DFT results

| Compound | Symmetry | Case | Method | Remark | Result |
|---|---|---|---|---|---|
| (001)-oriented V11Ir surface | Immm | 12.5 Å slab | DFT-HSE06 | - | mean density of states in a window of roughly ±0.2 eV centred on EF 0.788 states/eV per atom |
| Ru4Ir4Co | - | (100)-oriented slab, roughly 8 angstroms thick, using the ordered phase's crystallographic axes, outermost iridium atoms replaced by platinum | DFT-r2SCAN | - | mean density of states in a window of roughly ±0.2 eV centred on EF 0.948 states/eV per atom; spin polarisation near the Fermi level -7.77 %; maximum spin magnetic moment on a single atom 1.944 μ_B |
| ordered YTe0.5S0.5 | P63/mmc | - | DFT-HSE06 | - | mean density of states in a window of roughly ±0.4 eV centred on EF 0.269 states/eV per atom |
| (100)-oriented Ti3Ru4Al surface | I4/mmm | 10.7 Å slab | SOGGA | doubtful: it includes the strain energy of another functional's geometry | γ_surf 2.95 J m⁻² |
| Ti6Al2N | P-3m1 | Ge_Al defect, sublattice concentration 1/6 | DFT-r2SCAN | - | mean density of states in a window of roughly ±0.4 eV centred on EF 0.893 states/eV per atom |
| (001)-oriented HfNi2Te3 surface | C2/m | 14.2 Å slab | DFT-HSE06 | - | mean density of states in a window of roughly ±0.2 eV centred on EF 0.513 states/eV per atom |
| YFe4Ge2 | P42/mnm | - | DFT-HSE06 | - | net spin moment 1.48 Bohr magnetons per atom |
| ZrIrPt2 | P4/mmm | - | r2SCAN+SOC | - | mean density of states in a window of roughly ±0.4 eV centred on EF 0.520 states/eV per atom |
| MgCdZn2Te4 | Amm2 | Ga_Zn defect, sublattice concentration 1/8 | DFT-r2SCAN | - | substitution energy 1.20 eV |
| BaIr2 | P4332 | - | r2SCAN+SOC | - | calculated band gap Eg 0.00 eV |
| Ba2SnTiO6 | Fm-3m | - | DFT-HSE06 | - | calculated band gap Eg 4.57 eV |
| ZrPtCuAl | F-43m | neutral Cu vacancy, 32-atom cell | DFT-PBEsol | - | mean density of states in a window of roughly ±0.4 eV centred on EF 0.441 states/eV per atom |